Simulation summary

(111)-oriented aluminum with 14.5 × 10¹⁴ fluorine atoms/cm² added to its bare surface, recoil ejection of F from the surface, outermost F coordinated to 1 Al of the surface, kicked straight out along the normal, lateral cell area 0.83 nm², 0 K | r²SCAN | F–Al bond length to the surface before the recoil 1.64 Å | Bader charge on the kicked F atom before the kick -0.83 e | average Bader charge on the bonded Al neighbours prior to recoil 2.53 e